First-principles data

Crystal  Space group  System  Theory  Theoretical E$_{g}$ [eV]
PtAg3HgCu3  Pmmm  -  r2SCAN+SOC  0.00
hexagonal potassium gold chloride KAuCl2(11-20) surface  P6_3/mmc  5.0 Å thick film  HSE06  5.03
Rb2Co2NiS4  Fmmm  -  PBEsol+DMFT  0.41
(11$\bar{2}$0) IrCo$_{3}$ surface  #187  3.9 Å thick film  PBEsol  0.00
(100) BaAu$_{2}$AgGa surface  #119  8.9 Å thick film  PBEsol  0.00
GdZnSn$_{2}$  #129  -  PBEsol  0.00
SrSnS2  Pmn21  (100) surface, 10.4 Å film  HISS  1.11
(11$\bar{2}$0) SrSnTeO$_{6}$ surface  #149  5.3 Å thick film  HSE06  3.73